Relaxed structures from a DFT study of C on Si's site near the interface of SiO2 on 4H-SiC(11-20)

They can include metastable forms and reference structures, such as a clean host or a free molecule. Learned potentials proposed many of the starting structures, and made any amorphous part.

A periodic cell (C81H4O57Si105, charge +2), relaxed in r2SCAN:
247
Lattice="10.6618 0 0 0 10.0772 0 0.455 0.5969 26.1351" pbc="T T T"
C 8.124 2.037 0.498
Si 2.955 0.298 0.617
C 2.874 2.171 0.571
C 4.509 7.079 0.616
C 9.848 7.173 0.6
Si 1.018 7.469 0.569
Si 6.302 7.587 0.632
C 6.457 9.479 0.571
Si 8.169 0.123 0.715
Si 1.032 2.632 0.747
Si 6.321 2.675 0.748
C 0.876 4.527 0.721
Si 4.545 5.186 0.684
Si 9.822 5.251 0.738
C 6.305 4.554 0.785
C 1.146 9.947 0.867
Si 8.994 2.716 2.139
Si 5.483 0.15 2.173
Si 3.705 2.717 2.196
C 3.647 4.599 2.209
C 8.979 4.606 2.248
Si 1.863 5.195 2.232
C 1.849 7.131 2.176
C 7.222 7.099 2.195
Si 3.662 7.736 2.181
Si 8.99 7.756 2.241
C 3.694 9.639 2.178
C 9.02 9.641 2.243
C 5.46 2.038 2.251
C 0.113 2.113 2.263
Si 7.201 5.21 2.288
Si 0.074 0.264 2.365
C 2.788 2.09 3.724
C 8.122 2.088 3.713
C 4.543 7.123 3.724
C 9.884 7.116 3.741
C 6.349 9.615 3.726
Si 2.809 0.201 3.754
Si 8.106 0.199 3.783
Si 1.014 2.726 3.804
Si 6.337 2.692 3.787
C 1 4.607 3.779
C 6.314 4.583 3.793
Si 4.542 5.225 3.771
Si 9.881 5.215 3.793
Si 0.993 7.742 3.764
Si 6.332 7.733 3.753
C 1.03 9.632 3.782
Si 0.123 0.192 5.341
Si 5.454 0.182 5.299
C 0.123 2.084 5.314
C 5.454 2.074 5.308
Si 3.677 2.705 5.301
Si 9.005 2.707 5.299
C 3.667 4.594 5.299
C 8.997 4.593 5.31
Si 1.896 5.23 5.327
Si 7.216 5.219 5.33
C 1.893 7.124 5.284
C 7.219 7.115 5.284
Si 3.671 7.746 5.294
Si 8.994 7.744 5.308
C 3.679 9.634 5.282
C 9.007 9.636 5.296
Si 2.791 0.188 6.847
C 2.787 2.081 6.827
C 8.118 2.08 6.83
C 4.562 7.119 6.818
C 9.894 7.12 6.828
Si 6.339 7.741 6.843
C 1.013 9.632 6.85
C 6.342 9.629 6.827
Si 8.116 0.187 6.854
Si 1.011 2.708 6.871
Si 6.339 2.702 6.863
C 1.009 4.597 6.851
C 6.337 4.591 6.854
Si 4.562 5.223 6.853
Si 9.893 5.224 6.859
Si 1.01 7.743 6.85
C 5.452 2.078 8.39
C 10.782 2.083 8.401
Si 3.675 2.702 8.385
Si 9.006 2.706 8.393
C 3.678 4.591 8.382
C 9.01 4.594 8.383
Si 1.904 5.224 8.404
Si 7.233 5.223 8.399
C 1.903 7.12 8.375
C 7.235 7.118 8.368
Si 3.681 7.741 8.376
Si 9.011 7.744 8.388
C 3.676 9.629 8.373
C 9.006 9.633 8.378
Si 5.452 10.261 8.389
Si 10.782 10.266 8.405
C 2.782 2.074 9.905
C 8.115 2.08 9.924
Si 6.338 2.703 9.948
C 1.021 4.593 9.938
C 6.351 4.591 9.932
Si 4.575 5.219 9.933
Si 9.907 5.224 9.928
C 4.579 7.113 9.894
C 9.911 7.119 9.912
Si 1.022 7.745 9.932
Si 6.355 7.743 9.92
C 1.007 9.636 9.933
C 6.339 9.632 9.919
Si 2.785 10.258 9.929
Si 8.116 10.262 9.93
Si 1.008 2.706 9.96
Si 3.665 2.695 11.447
C 7.271 7.119 11.442
Si 3.697 7.728 11.439
C 5.441 2.082 11.485
C 10.77 2.095 11.515
Si 8.999 2.706 11.474
C 3.69 4.577 11.464
C 9.028 4.594 11.457
Si 1.923 5.225 11.486
Si 7.25 5.222 11.473
C 1.921 7.119 11.458
Si 9.043 7.749 11.466
C 3.673 9.618 11.46
C 9.002 9.636 11.458
Si 5.437 10.267 11.469
Si 10.778 10.273 11.488
C 2.734 2.049 12.923
C 4.642 7.052 12.91
C 8.082 2.061 13.002
C 6.374 4.586 13.026
Si 4.592 5.174 13.016
Si 9.945 5.244 12.982
C 9.95 7.127 13.006
Si 1.07 7.757 13.023
Si 6.379 7.754 12.965
C 0.996 9.633 13.019
C 6.3 9.644 12.998
Si 2.762 10.246 13.006
Si 8.079 10.241 12.999
Si 1.016 2.74 13.076
Si 6.328 2.703 13.05
C 1.077 4.637 13.056
Si 3.86 7.693 14.422
Si 3.564 2.607 14.454
Si 8.97 2.742 14.458
C 9.032 4.621 14.49
Si 7.284 5.315 14.509
C 2.072 7.221 14.55
C 7.262 7.175 14.509
Si 9.021 7.714 14.539
C 3.72 9.535 14.5
C 8.986 9.57 14.476
Si 10.694 10.231 14.526
C 10.717 2.049 14.599
C 5.354 2.054 14.578
C 3.72 4.513 14.601
Si 1.987 5.34 14.614
Si 5.448 10.236 14.6
H 8.492 9.948 15.379
H 2.862 2.092 15.644
O 0.958 5.062 15.842
O 4.77 7.279 15.758
O 3.058 9.49 15.827
O 5.468 2.712 15.89
O 6.432 5.027 15.875
Si 10.011 5.319 15.933
O 9.702 6.932 15.863
O 0.555 9.481 15.88
O 6.206 9.482 15.854
O 8.446 2.344 15.979
O 0.336 2.435 16.01
Si 4.986 4.303 15.998
Si 6.311 7.836 15.991
Si 1.778 8.424 15.98
Si 9.68 2.803 16.959
O 9.599 4.424 17.239
O 4.361 4.63 17.446
O 7.001 7.516 17.443
O 1.645 7.64 17.381
O 9.677 2.046 18.359
Si 4.594 4.219 18.977
Si 1.789 7.734 18.977
Si 7.212 8.094 18.952
O 4.062 2.73 19.229
O 3.385 7.938 19.213
O 8.691 8.756 19.162
O 5.924 9.066 19.166
O 6.17 4.249 19.33
O 0.716 8.835 19.521
O 3.685 10.351 19.616
O 1.468 6.38 19.824
Si 4.454 8.975 19.829
Si 9.344 2.065 19.93
O 3.817 5.205 19.977
Si 3.314 1.698 20.184
O 1.73 1.99 20.199
O 7.788 2.365 20.213
O 7.152 7.023 20.166
Si 9.926 9.156 20.151
O 9.752 0.63 20.517
Si 6.906 3.638 20.63
O 10.185 3.172 20.759
Si 2.514 5.635 20.816
Si 1.02 2.941 21.292
O 7.769 4.805 21.331
O 4.661 8.599 21.392
O 1.771 4.357 21.464
Si 7.18 6.276 21.588
O 9.875 8.465 21.648
O 5.817 3.239 21.743
O 3.713 1.764 21.757
O 3.051 6.576 22.038
O 5.689 6.3 22.23
Si 4.448 7.334 22.362
Si 4.981 2.206 22.616
O 8.146 6.916 22.742
O 1.047 2.216 22.772
Si 8.95 8.282 22.931
O 5.883 0.913 22.953
O 7.957 9.482 23.272
Si 7.132 0.635 23.902
O 4.468 7.94 23.87
O 8.142 1.9 23.965
O 4.523 2.877 24.013
Si 0.891 3.029 24.144
O 10.076 3.671 24.1
O 2.201 3.984 24.358
O 7.563 4.45 24.406
O 9.914 8.034 24.352
Si 8.651 3.229 24.739
Si 3.657 3.695 25.076
Si 3.95 8.33 25.32
O 7.406 7.351 25.445
O 6.447 10.453 25.373
O 4.313 5.135 25.466
Si 7.703 5.714 25.453
O 2.456 7.613 25.501
C 9.797 8.524 25.541
O 3.779 9.968 25.508
O 0.847 2.297 25.636
O 9.316 5.552 25.622
O 9.363 9.741 25.622
H 6.008 2.82 25.723
H 1.839 5.493 25.963
O 1.273 9.67 26.123

A periodic cell (C81H4O57Si105, charge +3, net moment 1 μB), relaxed in r2SCAN:
247
Lattice="10.6618 0 0 0 10.0772 0 0.455 0.5969 26.1351" pbc="T T T"
C 8.123 2.037 0.498
Si 2.955 0.299 0.612
C 2.876 2.172 0.57
C 4.508 7.08 0.617
C 9.847 7.174 0.602
Si 1.017 7.469 0.567
Si 6.301 7.588 0.63
C 6.456 9.479 0.571
Si 8.168 0.124 0.713
Si 1.033 2.634 0.746
Si 6.321 2.675 0.746
C 0.875 4.528 0.72
Si 4.545 5.187 0.682
Si 9.821 5.252 0.736
C 6.304 4.554 0.784
C 1.145 9.947 0.861
Si 8.993 2.716 2.135
Si 5.482 0.152 2.17
Si 3.706 2.718 2.193
C 3.646 4.6 2.21
C 8.979 4.607 2.248
Si 1.862 5.196 2.23
C 1.847 7.133 2.176
C 7.221 7.1 2.197
Si 3.66 7.737 2.179
Si 8.988 7.757 2.239
C 3.692 9.641 2.178
C 9.018 9.642 2.244
C 5.46 2.039 2.252
C 0.113 2.114 2.263
Si 7.2 5.211 2.285
Si 0.073 0.264 2.361
C 2.787 2.091 3.724
C 8.121 2.09 3.714
C 4.541 7.125 3.725
C 9.882 7.117 3.742
Si 6.33 7.734 3.749
C 6.347 9.616 3.727
Si 2.807 0.202 3.75
Si 8.105 0.2 3.78
Si 1.013 2.727 3.8
Si 6.337 2.693 3.783
C 0.999 4.609 3.779
C 6.313 4.584 3.793
Si 4.541 5.226 3.767
Si 9.88 5.217 3.789
Si 0.991 7.744 3.761
C 1.028 9.633 3.782
Si 0.122 0.194 5.336
Si 5.452 0.184 5.294
C 0.121 2.086 5.315
C 5.452 2.075 5.309
Si 3.676 2.707 5.295
Si 9.004 2.709 5.294
C 3.665 4.596 5.3
C 8.996 4.595 5.311
Si 1.894 5.232 5.322
Si 7.215 5.221 5.325
C 1.891 7.126 5.285
C 7.218 7.116 5.286
Si 3.669 7.747 5.289
Si 8.993 7.746 5.304
C 3.677 9.636 5.283
C 9.005 9.638 5.298
Si 2.789 0.189 6.841
Si 8.115 0.188 6.849
C 2.785 2.083 6.827
C 8.116 2.082 6.832
Si 4.56 5.226 6.847
C 4.559 7.121 6.821
C 9.892 7.122 6.83
Si 1.008 7.745 6.845
Si 6.337 7.743 6.838
C 6.34 9.631 6.83
Si 1.009 2.711 6.865
Si 6.338 2.704 6.855
C 1.007 4.599 6.853
C 6.335 4.592 6.856
Si 9.892 5.226 6.853
C 1.011 9.634 6.851
C 5.448 2.079 8.391
C 10.779 2.085 8.402
Si 3.671 2.705 8.375
Si 9.004 2.709 8.386
C 3.676 4.593 8.383
C 9.008 4.596 8.385
Si 1.901 5.228 8.397
Si 7.232 5.226 8.391
C 1.902 7.123 8.377
C 7.233 7.12 8.371
Si 3.679 7.743 8.37
Si 9.009 7.746 8.383
C 3.675 9.631 8.375
C 9.005 9.635 8.38
Si 5.451 10.261 8.383
Si 10.781 10.268 8.399
C 2.776 2.076 9.903
C 8.111 2.082 9.928
Si 6.338 2.706 9.931
C 1.018 4.597 9.94
C 6.348 4.592 9.933
Si 4.572 5.224 9.923
Si 9.905 5.227 9.922
C 4.578 7.117 9.898
C 9.91 7.121 9.915
Si 1.02 7.748 9.927
Si 6.355 7.743 9.916
C 1.005 9.64 9.935
C 6.339 9.633 9.923
Si 2.783 10.26 9.922
Si 8.116 10.262 9.925
Si 1.002 2.711 9.951
Si 3.657 2.703 11.428
C 7.272 7.118 11.447
Si 3.695 7.731 11.435
C 5.431 2.078 11.482
C 10.765 2.098 11.52
Si 8.993 2.711 11.466
C 3.688 4.583 11.464
C 9.026 4.595 11.462
Si 1.919 5.232 11.479
Si 7.252 5.224 11.462
C 1.922 7.124 11.461
Si 9.046 7.75 11.464
C 3.673 9.621 11.465
C 9.003 9.638 11.46
Si 5.437 10.26 11.463
Si 10.778 10.275 11.483
C 2.734 2.055 12.918
C 4.644 7.061 12.917
C 8.067 2.056 13.018
Si 6.327 2.712 12.997
C 6.367 4.58 13.03
Si 4.591 5.183 13.004
Si 9.945 5.249 12.983
C 9.952 7.131 13.011
Si 6.387 7.745 12.967
Si 1.071 7.765 13.02
C 0.998 9.64 13.021
C 6.308 9.638 12.998
Si 8.089 10.235 13
Si 2.763 10.253 12.998
Si 1.003 2.75 13.071
C 1.079 4.645 13.058
Si 3.527 2.64 14.436
Si 3.877 7.689 14.437
Si 8.969 2.747 14.467
C 9.037 4.623 14.494
Si 7.295 5.307 14.51
C 7.264 7.164 14.52
Si 9.027 7.712 14.545
C 3.717 9.563 14.521
C 8.989 9.569 14.482
Si 10.697 10.236 14.527
C 5.352 2.033 14.634
C 10.718 2.054 14.596
C 3.723 4.52 14.6
Si 1.981 5.355 14.611
C 2.085 7.243 14.554
Si 5.498 10.203 14.604
H 8.502 9.951 15.388
H 2.878 2.101 15.648
O 0.965 5.08 15.843
O 4.778 7.272 15.772
O 3.069 9.512 15.82
O 5.504 2.693 15.854
O 6.438 4.984 15.872
Si 10.015 5.323 15.944
O 9.708 6.936 15.868
O 0.567 9.501 15.884
O 6.222 9.462 15.869
O 8.452 2.345 15.987
O 0.34 2.449 15.998
Si 4.969 4.328 16.001
Si 6.328 7.814 16.015
Si 1.779 8.438 15.996
Si 9.69 2.802 16.971
O 9.607 4.423 17.242
O 4.345 4.587 17.444
O 1.658 7.651 17.386
O 7.011 7.488 17.457
O 9.7 2.036 18.36
Si 4.586 4.203 18.995
Si 1.788 7.737 18.993
Si 7.214 8.085 18.971
O 5.918 9.054 19.15
O 4.068 2.709 19.23
O 3.385 7.933 19.216
O 8.69 8.752 19.158
O 6.163 4.256 19.324
O 0.71 8.84 19.517
O 3.683 10.341 19.627
O 1.459 6.381 19.827
Si 4.457 8.967 19.838
Si 9.346 2.06 19.933
O 3.794 5.197 19.964
Si 3.312 1.687 20.198
O 1.73 1.991 20.2
O 7.788 2.372 20.179
O 7.152 7.023 20.184
Si 9.921 9.151 20.159
O 9.741 0.625 20.52
Si 6.907 3.637 20.623
O 10.184 3.168 20.76
Si 2.503 5.633 20.823
Si 1.018 2.936 21.299
O 7.771 4.799 21.327
O 4.679 8.585 21.393
O 1.763 4.356 21.469
Si 7.18 6.266 21.604
O 9.87 8.452 21.647
O 5.815 3.228 21.726
O 3.71 1.762 21.767
O 3.052 6.575 22.035
O 5.687 6.282 22.236
Si 4.452 7.324 22.369
Si 4.985 2.204 22.62
O 1.044 2.208 22.775
O 8.146 6.906 22.754
Si 8.949 8.276 22.938
O 5.885 0.91 22.951
O 7.958 9.478 23.27
Si 7.134 0.632 23.902
O 4.47 7.935 23.872
O 8.143 1.898 23.964
O 4.534 2.886 24.011
Si 0.891 3.023 24.147
O 10.078 3.668 24.102
O 2.202 3.977 24.357
O 7.562 4.448 24.405
O 9.916 8.034 24.354
Si 8.651 3.228 24.738
Si 3.659 3.696 25.075
Si 3.95 8.329 25.32
O 7.406 7.351 25.445
O 6.447 10.452 25.373
O 4.309 5.138 25.466
Si 7.702 5.713 25.451
O 2.457 7.611 25.502
C 9.796 8.524 25.542
O 3.781 9.967 25.506
O 0.847 2.293 25.641
O 9.315 5.551 25.622
O 9.362 9.742 25.622
H 6.005 2.815 25.725
H 1.838 5.493 25.961
O 1.274 9.669 26.119

A periodic cell (C81H4O57Si105, charge +4), relaxed in r2SCAN:
247
Lattice="10.6618 0 0 0 10.0772 0 0.455 0.5969 26.1351" pbc="T T T"
C 8.12 2.039 0.498
Si 2.95 0.303 0.607
C 2.873 2.175 0.569
C 4.503 7.082 0.617
C 9.843 7.177 0.604
Si 1.013 7.472 0.564
Si 6.296 7.59 0.627
C 6.451 9.481 0.57
Si 8.164 0.126 0.709
Si 1.031 2.637 0.743
Si 6.318 2.677 0.743
C 0.871 4.531 0.72
Si 4.541 5.19 0.678
Si 9.817 5.255 0.732
C 6.3 4.556 0.783
C 1.139 9.952 0.852
Si 8.99 2.719 2.13
Si 5.476 0.154 2.165
Si 3.702 2.721 2.188
C 3.641 4.603 2.21
C 8.974 4.609 2.247
Si 1.858 5.2 2.225
C 1.843 7.136 2.176
C 7.216 7.103 2.197
Si 3.655 7.741 2.175
Si 8.983 7.76 2.237
C 3.686 9.644 2.176
C 9.013 9.645 2.244
C 5.456 2.042 2.252
C 0.109 2.117 2.263
Si 7.196 5.214 2.28
Si 0.068 0.268 2.355
Si 2.802 0.205 3.745
C 2.783 2.095 3.724
C 8.117 2.092 3.714
C 4.536 7.128 3.726
C 9.877 7.12 3.743
Si 6.325 7.738 3.745
C 6.342 9.619 3.727
Si 8.1 0.203 3.775
Si 1.009 2.73 3.795
Si 6.333 2.696 3.778
C 0.994 4.611 3.78
C 6.308 4.587 3.793
Si 4.536 5.23 3.761
Si 9.875 5.22 3.784
Si 0.987 7.748 3.756
C 1.023 9.637 3.781
Si 0.118 0.196 5.331
Si 5.448 0.186 5.289
C 0.117 2.089 5.315
C 5.447 2.077 5.309
Si 3.671 2.71 5.289
Si 9 2.712 5.287
C 3.66 4.599 5.301
C 8.991 4.597 5.312
Si 1.889 5.236 5.316
Si 7.211 5.224 5.318
C 1.886 7.129 5.285
C 7.213 7.119 5.287
Si 8.988 7.749 5.3
Si 3.665 7.751 5.285
C 3.672 9.639 5.283
C 9.001 9.64 5.298
Si 2.785 0.192 6.836
Si 8.111 0.19 6.844
C 2.78 2.085 6.828
C 8.111 2.084 6.833
Si 6.335 2.707 6.848
Si 4.556 5.23 6.84
Si 9.888 5.231 6.846
C 4.556 7.124 6.822
C 9.888 7.125 6.831
Si 1.005 7.749 6.841
Si 6.333 7.747 6.834
C 6.336 9.633 6.831
Si 1.005 2.714 6.858
C 1.002 4.601 6.854
C 6.33 4.594 6.857
C 1.008 9.637 6.852
Si 10.778 0.192 8.395
C 5.443 2.08 8.392
C 10.774 2.087 8.402
Si 3.666 2.709 8.368
Si 9.001 2.712 8.377
C 3.673 4.596 8.385
C 9.004 4.598 8.388
Si 1.898 5.232 8.39
Si 7.23 5.232 8.382
C 1.899 7.126 8.378
C 7.231 7.123 8.372
Si 3.676 7.746 8.367
Si 9.008 7.749 8.379
C 3.672 9.634 8.376
C 9.002 9.637 8.381
Si 5.447 10.262 8.379
C 2.772 2.078 9.903
C 8.107 2.082 9.929
Si 0.998 2.715 9.941
Si 6.338 2.712 9.917
C 1.017 4.599 9.941
C 6.346 4.593 9.935
Si 4.57 5.229 9.916
Si 9.905 5.232 9.916
C 4.577 7.119 9.901
C 9.91 7.124 9.916
Si 6.354 7.744 9.913
Si 1.02 7.75 9.925
C 1.004 9.642 9.935
C 6.338 9.634 9.924
Si 2.781 10.261 9.919
Si 8.115 10.263 9.922
Si 3.651 2.708 11.418
C 7.274 7.118 11.448
Si 3.696 7.733 11.435
C 5.426 2.076 11.483
C 10.762 2.1 11.522
Si 8.993 2.717 11.456
C 3.688 4.585 11.466
C 9.027 4.596 11.464
Si 1.919 5.236 11.474
Si 7.256 5.228 11.453
C 1.923 7.126 11.463
Si 9.049 7.751 11.463
C 3.673 9.623 11.468
C 9.003 9.64 11.46
Si 5.438 10.257 11.461
Si 10.778 10.276 11.482
C 2.732 2.056 12.919
C 4.647 7.064 12.923
C 8.066 2.052 13.028
Si 6.338 2.72 12.965
C 6.368 4.576 13.032
Si 4.594 5.183 13.004
Si 9.948 5.253 12.984
C 9.955 7.135 13.013
Si 6.396 7.74 12.97
Si 1.075 7.768 13.019
C 1 9.643 13.022
C 6.312 9.636 12.999
Si 8.097 10.232 13.002
Si 2.764 10.256 12.994
Si 0.999 2.757 13.064
C 1.082 4.648 13.059
Si 3.516 2.649 14.433
Si 8.971 2.754 14.475
C 9.044 4.627 14.497
Si 7.304 5.304 14.513
C 7.268 7.161 14.525
Si 3.893 7.677 14.451
C 3.711 9.577 14.536
C 8.991 9.572 14.487
Si 10.704 10.238 14.53
C 10.722 2.056 14.6
C 3.729 4.52 14.604
Si 1.987 5.358 14.611
C 2.094 7.256 14.557
Si 9.034 7.711 14.55
Si 5.527 10.187 14.612
C 5.333 2.015 14.68
H 8.511 9.956 15.395
H 2.877 2.102 15.65
O 0.974 5.089 15.844
O 4.786 7.271 15.785
O 3.076 9.529 15.814
O 5.524 2.682 15.855
O 6.443 4.966 15.867
O 9.72 6.94 15.868
O 0.575 9.512 15.888
O 6.236 9.451 15.878
O 8.459 2.347 15.99
O 0.342 2.453 15.99
Si 4.968 4.33 16.017
Si 10.022 5.327 15.952
Si 6.343 7.803 16.035
Si 1.779 8.445 16.012
Si 9.694 2.803 16.983
O 9.615 4.425 17.243
O 1.669 7.652 17.39
O 4.345 4.581 17.452
O 7.029 7.468 17.463
O 9.706 2.032 18.362
Si 4.591 4.198 19.012
Si 1.8 7.732 19.006
Si 7.227 8.069 18.986
O 5.931 9.038 19.143
O 4.04 2.717 19.233
O 3.397 7.935 19.209
O 8.705 8.731 19.16
O 6.172 4.231 19.313
O 0.72 8.831 19.521
O 3.712 10.342 19.616
O 1.475 6.369 19.824
Si 4.471 8.962 19.84
Si 9.352 2.052 19.942
O 3.821 5.213 19.973
Si 3.31 1.675 20.202
O 1.724 1.958 20.205
O 7.794 2.36 20.182
O 7.155 7.005 20.191
Si 9.93 9.139 20.166
O 9.747 0.614 20.517
Si 6.909 3.623 20.625
O 10.192 3.162 20.759
Si 2.517 5.624 20.828
Si 1.025 2.92 21.299
O 7.768 4.785 21.334
O 4.687 8.576 21.391
O 1.786 4.334 21.455
Si 7.183 6.253 21.616
O 5.804 3.218 21.714
O 9.876 8.444 21.653
O 3.705 1.749 21.77
O 3.054 6.571 22.04
O 5.69 6.276 22.248
Si 4.455 7.319 22.373
Si 4.981 2.197 22.619
O 1.044 2.202 22.779
O 8.153 6.897 22.76
Si 8.95 8.271 22.941
O 5.883 0.907 22.95
O 7.956 9.472 23.268
Si 7.133 0.628 23.9
O 4.47 7.939 23.872
O 8.141 1.894 23.966
O 4.531 2.886 24.008
Si 0.887 3.02 24.148
O 10.075 3.667 24.103
O 2.196 3.976 24.359
O 7.558 4.446 24.405
O 9.915 8.035 24.359
Si 8.647 3.227 24.734
Si 3.656 3.698 25.07
Si 3.946 8.333 25.317
Si 7.699 5.715 25.447
O 7.402 7.353 25.446
O 6.444 10.45 25.372
O 4.305 5.139 25.464
O 2.454 7.612 25.502
C 9.793 8.527 25.544
O 3.778 9.97 25.505
O 0.843 2.291 25.644
O 9.311 5.554 25.62
O 9.358 9.745 25.623
H 6.001 2.813 25.724
H 1.834 5.496 25.96
O 1.27 9.67 26.114

A periodic cell (C81H4O57Si105, charge +2), relaxed in r2SCAN:
247
Lattice="10.6618 0 0 0 10.0772 0 0.455 0.5969 26.1351" pbc="T T T"
O 1.433 0.008 0.046
Si 3.081 0.338 0.45
C 8.135 2.073 0.47
C 2.877 2.193 0.525
C 4.51 7.093 0.626
C 9.877 7.231 0.624
Si 6.308 7.612 0.631
C 6.503 9.501 0.556
Si 8.199 0.162 0.719
Si 1.019 2.657 0.717
Si 6.333 2.699 0.728
C 0.909 4.565 0.747
Si 4.554 5.205 0.691
Si 9.858 5.297 0.746
C 6.315 4.579 0.789
Si 1.042 7.613 0.781
C 0.846 9.44 0.974
Si 9.004 2.73 2.122
C 3.64 9.662 2.1
Si 5.473 0.164 2.153
C 5.463 2.05 2.231
C 0.124 2.084 2.236
Si 3.705 2.723 2.174
C 3.662 4.596 2.213
C 8.996 4.626 2.246
C 7.217 7.114 2.201
Si 3.667 7.743 2.194
Si 1.881 5.181 2.268
Si 7.211 5.224 2.291
C 1.894 7.071 2.287
Si 8.973 7.778 2.26
C 8.975 9.657 2.281
Si 10.697 0.241 2.403
Si 2.795 0.21 3.726
C 2.788 2.095 3.708
C 8.12 2.106 3.706
C 4.55 7.136 3.733
C 6.32 9.627 3.721
Si 8.077 0.218 3.798
Si 1.01 2.715 3.794
Si 6.335 2.704 3.777
C 0.997 4.592 3.796
C 6.32 4.594 3.794
Si 4.548 5.232 3.772
Si 9.885 5.22 3.8
C 9.884 7.124 3.752
Si 0.999 7.734 3.814
Si 6.329 7.745 3.761
C 1.023 9.624 3.806
Si 5.438 0.192 5.297
C 0.117 2.084 5.312
C 5.451 2.082 5.301
Si 3.674 2.711 5.292
Si 9.002 2.716 5.297
C 3.668 4.6 5.3
C 8.997 4.601 5.315
Si 1.894 5.225 5.339
Si 7.217 5.227 5.333
C 1.894 7.12 5.32
C 7.218 7.124 5.29
Si 3.669 7.752 5.3
Si 8.99 7.752 5.318
C 3.666 9.641 5.265
C 8.992 9.645 5.303
Si 0.112 0.196 5.355
Si 2.783 0.194 6.839
C 2.783 2.087 6.821
C 8.113 2.089 6.83
C 4.56 7.126 6.823
C 9.89 7.127 6.837
Si 6.335 7.75 6.847
C 6.332 9.638 6.826
Si 8.107 0.195 6.859
Si 1.006 2.712 6.87
Si 6.335 2.71 6.86
C 1.005 4.599 6.861
C 6.335 4.599 6.856
Si 4.56 5.23 6.855
Si 9.891 5.23 6.864
Si 1.006 7.747 6.87
C 1.006 9.636 6.859
Si 5.446 0.192 8.388
Si 10.775 0.195 8.411
C 5.448 2.086 8.388
C 10.777 2.088 8.402
Si 3.67 2.709 8.382
Si 9.001 2.713 8.393
C 3.676 4.598 8.383
C 9.006 4.601 8.386
Si 1.901 5.229 8.41
Si 7.23 5.231 8.401
C 1.901 7.125 8.389
C 7.231 7.126 8.372
Si 3.677 7.748 8.38
Si 9.006 7.752 8.394
C 3.67 9.636 8.368
C 8.999 9.64 8.382
C 2.778 2.081 9.903
C 8.11 2.088 9.924
Si 6.334 2.71 9.947
C 1.017 4.6 9.943
C 6.348 4.599 9.933
Si 4.572 5.227 9.934
Si 9.904 5.231 9.931
C 4.576 7.121 9.898
C 9.908 7.126 9.917
Si 1.018 7.752 9.941
Si 6.351 7.75 9.923
C 1.002 9.643 9.937
C 6.334 9.64 9.919
Si 2.78 10.265 9.927
Si 8.111 10.27 9.932
Si 1.004 2.713 9.961
Si 3.661 2.703 11.446
C 7.268 7.127 11.445
Si 3.694 7.736 11.442
C 5.437 2.089 11.484
C 10.766 2.103 11.516
Si 8.995 2.714 11.473
C 3.687 4.585 11.465
C 9.025 4.602 11.46
Si 1.92 5.232 11.489
Si 7.247 5.23 11.474
C 1.919 7.126 11.464
Si 9.04 7.757 11.47
C 3.669 9.625 11.458
C 8.998 9.644 11.46
Si 5.433 10.274 11.469
Si 10.774 10.28 11.491
C 2.73 2.057 12.922
C 4.64 7.06 12.913
C 8.078 2.069 12.999
Si 6.325 2.711 13.049
C 6.371 4.594 13.027
Si 4.59 5.182 13.017
Si 9.943 5.252 12.984
C 9.948 7.135 13.009
Si 1.068 7.765 13.027
Si 6.376 7.762 12.967
C 0.993 9.641 13.02
C 6.297 9.652 12.997
Si 8.076 10.249 13
Si 2.76 10.254 13.004
Si 1.013 2.748 13.077
C 1.074 4.645 13.059
Si 3.859 7.702 14.425
Si 3.561 2.615 14.453
Si 8.966 2.751 14.453
C 9.03 4.629 14.49
Si 7.283 5.324 14.509
C 7.26 7.184 14.511
Si 9.02 7.722 14.542
C 3.719 9.544 14.496
C 8.983 9.578 14.477
Si 10.69 10.24 14.526
C 5.351 2.062 14.576
C 10.712 2.057 14.598
C 3.718 4.521 14.601
Si 1.985 5.349 14.619
C 2.071 7.23 14.553
Si 5.446 10.245 14.599
H 8.49 9.957 15.381
H 2.859 2.1 15.643
O 0.955 5.069 15.845
O 4.771 7.291 15.763
O 3.055 9.507 15.822
O 5.468 2.719 15.887
O 6.434 5.034 15.874
Si 10.009 5.324 15.936
O 9.699 6.938 15.866
O 0.551 9.492 15.88
O 6.204 9.493 15.854
O 0.326 2.442 16.009
O 8.435 2.351 15.97
Si 4.987 4.31 15.995
Si 6.312 7.848 15.995
Si 1.778 8.439 15.978
Si 9.667 2.806 16.955
O 9.593 4.426 17.239
O 4.367 4.638 17.442
O 7.01 7.535 17.446
O 1.654 7.661 17.381
O 9.647 2.035 18.348
Si 4.611 4.26 18.979
Si 1.803 7.777 18.973
Si 7.235 8.105 18.957
O 3.396 7.991 19.212
O 8.715 8.768 19.165
O 5.952 9.076 19.188
O 4.037 2.797 19.272
O 6.189 4.272 19.324
O 0.736 8.885 19.513
O 3.754 10.399 19.605
O 1.478 6.423 19.814
Si 4.478 9.004 19.842
Si 9.339 2.082 19.924
O 3.858 5.293 19.948
Si 3.329 1.717 20.202
O 1.736 1.957 20.215
O 7.79 2.391 20.234
O 7.182 7.033 20.169
Si 9.946 9.184 20.154
O 9.746 0.654 20.527
Si 6.913 3.672 20.637
O 10.203 3.205 20.704
Si 2.536 5.67 20.784
Si 1.028 2.962 21.258
O 1.81 4.366 21.388
O 7.778 4.829 21.352
O 4.657 8.624 21.41
Si 7.202 6.307 21.601
O 5.8 3.284 21.731
O 9.923 8.485 21.65
O 3.729 1.759 21.776
O 3.055 6.587 22.029
O 5.708 6.334 22.235
Si 4.448 7.344 22.365
Si 4.997 2.236 22.617
O 8.168 6.968 22.747
O 1.037 2.314 22.767
Si 8.995 8.322 22.935
O 5.936 0.97 22.954
O 8.033 9.547 23.266
Si 7.215 0.714 23.873
O 8.205 1.994 23.884
O 4.424 7.895 23.889
O 4.52 2.916 24.004
O 10.038 3.857 23.95
Si 0.859 3.223 24.08
O 2.221 4.111 24.295
O 7.555 4.52 24.402
O 9.947 8.081 24.374
Si 8.682 3.321 24.679
Si 3.646 3.762 25.04
Si 3.992 8.399 25.328
O 7.412 7.39 25.443
O 4.114 10.046 25.416
O 6.594 10.549 25.362
O 4.319 5.183 25.463
Si 7.714 5.759 25.466
O 0.709 2.569 25.568
O 9.329 5.603 25.643
O 2.402 7.999 25.584
C 9.878 8.588 25.556
O 9.512 9.838 25.64
H 6.009 2.867 25.704
H 1.882 5.548 25.999
